Simulation summary

(2×1)-reconstructed Si(100) surface with each dimer atom capped by a single H, band of the antisymmetric Hf-N stretch of N bonded to two C and Hf (mixed with the rock of CH3 bonded to C; skeletal bend at N bonded to two C and Hf; one mode per cell) at the reacting site after the step Si-H* + Hf(NEt2)4 → Si-Hf(NEt2)3* + HNEt2, 1.2 nm² cell by r2SCAN+rVV10 (remark: the product may have lower forms) → harmonic frequency ω 439 cm⁻¹, harmonic vibrational frequency upon H-to-D isotopic substitution 389 cm⁻¹
OH-terminated amorphous SiO2 (4.1 OH nm⁻²), band of the umbrella of CH3 bonded to O (3 modes per cell) at the reacting site after the step O-H* + Si(nPr)(OMe)3 → O-Si(OMe)3* + C3H8, 1.5 nm² cell by r2SCAN+rVV10 (remark: such values missed their lab check in r2SCAN+rVV10; one small patch, and a learned potential made the glass; the product may have lower forms) → intensity-weighted average harmonic wavenumber 1471 cm⁻¹, harmonic vibrational frequency upon H-to-D isotopic substitution 1109 cm⁻¹
hydroxylated (0001) surface of α-Al2O3 at a bridging OH coverage of 15.3 nm⁻², band of the bend of OH bonded to Mo (one mode per cell) at the reacting site after the step O-MoCl4* + H2O → O-MoCl3(OH)* + HCl (earlier: MoCl5 binds at O-H and loses Cl as HCl), 1.4 nm² cell by r2SCAN+rVV10 (remark: such values missed their lab check in r2SCAN+rVV10; the product may have lower forms) → harmonic frequency ω 906 cm⁻¹, harmonic vibrational frequency upon H-to-D isotopic substitution 681 cm⁻¹
β-silicon carbide, pair made of an interstitial H atom and C-site O, 3C polytype, charge +1, C2v symmetry, local vibrational mode: the 2nd highest of 3 by PBEsol at r2SCAN's lattice → harmonic mode frequency ω (90-site supercell, Brillouin zone sampled at one point) 1170 cm⁻¹
GaN (gallium(III) nitride), pair made of an interstitial Be atom and Ga-site B, charge +2, Cs symmetry, local vibrational mode: the 10th highest of 13, in a phonon gap by DFT (r2SCAN) (remark: its lab check passed, but had no case like this) → harmonic frequency ω 421 cm⁻¹, harmonic local-mode frequency with boron-10 substituted for the defect's boron-11 atom 422 cm⁻¹
AlN(0001) with Al on-top site coverages θ(OH) = 0.75 and θ(H2O) = 0.25, band of the Al-O stretch of OH bonded to Al (mixed with the bend of OH bonded to Al; motion of the slab's own bonds; the higher in wavenumber of 2 such; 2 modes per cell), 1.0 nm² cell by rev-vdW-DF2 (remark: the slab has an unscreened polarization field) → intensity-weighted average harmonic wavenumber 789 cm⁻¹
bare a-InGaZnO4 (amorphous InGaZnO4) surface, band of the rock of CH3 bonded to Ga (mixed with the rock of CH3 bonded to Al; 2 modes per cell) at the reacting site before the step AlMe2* → AlMe* + Me* (earlier: AlMe3 monomer dissociates at its bond to Me), 1.2 nm² cell by r2SCAN+rVV10 (remark: such values missed their lab check in r2SCAN+rVV10; one small patch, and a learned potential made the glass) → intensity-weighted average harmonic wavenumber 750 cm⁻¹, harmonic vibrational frequency upon H-to-D isotopic substitution 573 cm⁻¹
amorphous HfO2 with 6.7 OH per nm², band of the bend of OH bonded to two Hf (the highest in wavenumber of 5 such; one mode per cell) at the reacting site before the step O-H* + MoO2Cl2 → O-MoO2Cl* + HCl, 1.2 nm² cell by DFT (PBEsol) (remark: such values missed their lab check in r2SCAN+rVV10; one small patch, and a learned potential made the glass) → harmonic frequency ω 941 cm⁻¹